diffusion of the Sc vacancy along the Σ11 (113)[1-10] symmetric tilt grain boundary in L12 Al3Sc was studied in DFT-PBEsol (remark: not checked against measurements), where its energy change on moving the defect from bulk Al3Sc to the boundary (negative if energetically favourable) equals -0.55 eV.
Within DFT-PBEsol, diffusion of the Al self-interstitial along the coincidence interface of Al3Sc(111) with Ti-terminated TiN(111) (1:4 coincidence cell, rotation angle 0°, TiN strained by -3.4% and -3.4%) (remark: the same calculation in r2SCAN missed its lab check; an idealized interface) is found to have an energy change on moving the defect from bulk Al3Sc to the boundary (negative if energetically favourable) of -0.62 eV.
diffusion of the Sc vacancy along the coincidence interface of Al3Sc(111) with N-terminated WC-type TaN(0001) (1:4 coincidence cell, rotation angle 0°, TaN strained by -1.6% and -1.6%) was studied in DFT-PBEsol (remark: the same calculation in r2SCAN missed its lab check; an idealized interface), where its energy change on moving the defect from bulk Al3Sc to the boundary (negative if energetically favourable) equals -0.50 eV.